Calculated properties

Ga<sub>5</sub>N<sub>2</sub>P<sub>2</sub>As (space group F222) by DFT-PBEsol (remark: doubtful: it relaxed to a cell whose proportions differ from the given one's by over 8%) => total energy with respect to the Imm2-ordered phase -3.393 meV/atom
BiSb<sub>3</sub>Te<sub>6</sub> (space group C2/m), C2/m order with 37% unlike pairs by DFT-PBEsol (remark: doubtful: the cells may differ in a second way, such as a distortion that only some of them made, so their differences needn't come from the stated change) => total energy with respect to the Imm2-ordered phase 1.240 meV/atom
Hg3S2Te (space group Cc), Cc order by DFT-r2SCAN => total energy with respect to the Imm2-ordered phase -2.156 meV/atom
ordered Ba<sub>2.5</sub>Sr<sub>1.5</sub>CaZn (space group I4mm), I4mm order with 29% unlike pairs by DFT-HSE06 (remark: doubtful: it includes the strain energy of another functional's geometry) => total energy with respect to the Imm2-ordered phase 12.28 meV/atom
ordered PbSe<sub>0.75</sub>Te<sub>0.25</sub> (space group Pmmm) by DFT (LDA) (remark: doubtful: it includes the strain energy of another functional's geometry) => total energy with respect to the Imm2-ordered phase -4.535 meV/atom
SbAs (space group Pmma), Pmma order with 67% unlike pairs by RPA@r2SCAN => total energy with respect to the Imm2-ordered phase 39.06 meV/atom
Sn3SSeTe (space group C2/m, monoclinic), C2-ordered, unlike-pair fraction 57% by DFT-r2SCAN (remark: doubtful: the cell's symmetry or starting geometry may have kept it from a lower structure) => total energy with respect to the Imm2-ordered phase -3.157 meV/atom
CsBH<sub>2</sub>F<sub>2</sub> (space group P-4m2), Pmm2 order with 67% unlike pairs by RPA@r2SCAN => total energy with respect to the Imm2-ordered phase 6.294 meV/atom